Simulation summary

## OV3 [I-42m]
r2SCAN+D3(BJ)-ATM results
computed band gap: 0.00 eV